First-principles data

According to r2SCAN+U, Mg3NiO4 (magnesium nickel oxide) [Pm-3m] (remark: without scattering by spins) has a lattice thermal conductivity along a at 600 K by the Boltzmann equation in r2SCAN+U of 16.96 W/(m K), a lattice thermal conductivity along b at 600 K by the Boltzmann equation in r2SCAN+U of 16.96 W/(m K), a lattice thermal conductivity along c at 600 K by the Boltzmann equation in r2SCAN+U of 16.96 W/(m K), a lattice thermal conductivity in its best direction at 600 K by the Boltzmann equation in r2SCAN+U of 16.96 W/(m K) and a mean lattice thermal conductivity with one isotope of each element at 600 K by the Boltzmann equation in r2SCAN+U of 17.33 W/(m K). According to r2SCAN+U, orthorhombic FeHoO3 (remark: without scattering by spins) has a lattice thermal conductivity along a at 600 K by the Boltzmann equation in r2SCAN+U of 2.81 W/(m K), a lattice thermal conductivity along b at 600 K by the Boltzmann equation in r2SCAN+U of 2.66 W/(m K), a lattice thermal conductivity along c at 600 K by the Boltzmann equation in r2SCAN+U of 2.93 W/(m K), a lattice thermal conductivity in its best direction at 600 K by the Boltzmann equation in r2SCAN+U of 2.93 W/(m K) and a mean lattice thermal conductivity with one isotope of each element at 600 K by the Boltzmann equation in r2SCAN+U of 2.81 W/(m K). At the r2SCAN+U level, YCrO3 [Pnma] (remark: without scattering by spins) shows a lattice thermal conductivity along a at 600 K by the Boltzmann equation in r2SCAN+U of 4.67 W/(m K), a lattice thermal conductivity along b at 600 K by the Boltzmann equation in r2SCAN+U of 4.58 W/(m K), a lattice thermal conductivity along c at 600 K by the Boltzmann equation in r2SCAN+U of 4.70 W/(m K), a lattice thermal conductivity in its best direction at 600 K by the Boltzmann equation in r2SCAN+U of 4.70 W/(m K) and a mean lattice thermal conductivity with one isotope of each element at 600 K by the Boltzmann equation in r2SCAN+U of 4.66 W/(m K). At the r2SCAN+U level, CaV2O10P2 [Fdd2] (remark: without scattering by spins) shows a lattice thermal conductivity along a at 600 K by the Boltzmann equation in r2SCAN+U of 2.01 W/(m K), a lattice thermal conductivity along b at 600 K by the Boltzmann equation in r2SCAN+U of 2.02 W/(m K), a lattice thermal conductivity along c at 600 K by the Boltzmann equation in r2SCAN+U of 2.87 W/(m K), a lattice thermal conductivity in its best direction at 600 K by the Boltzmann equation in r2SCAN+U of 2.87 W/(m K) and a mean lattice thermal conductivity with one isotope of each element at 600 K by the Boltzmann equation in r2SCAN+U of 2.30 W/(m K).